First-principles data

Formula & Space group & Functional & Shortest Ti–C bond length [angstrom] & Nearest-neighbour spacing d(Ti–Ti) [angstrom] \\
\hline
Ti$_{4}$C & R$\bar{3}$m & r2SCAN meta-GGA & 2.10 & 2.84 \\